Task: estimate the SevenNet-0 (machine-learned potential) result for NiCo₃C₂ (Pm) (+1.2% biaxial strain in the (001) plane).
Answer: cell volume per atom 9.3 Å^3/atom